Computed values

elementary step HCOOH* → CHOH* + O* on Mo(110) precovered with 2.3 cyclopentadienyl groups per nm², periodic surface cell of 1.75 square nanometres
functional: r2SCAN+rVV10//rev-vdW-DF2
remark: the same calculation in rev-vdW-DF2 missed its lab check on clean surfaces' barriers; the barrier may be too high, as the path starts above the reactants' lowest state; any barrier to entering the layer is left out
TS energy vs. gas-phase reactant: -1.38 eV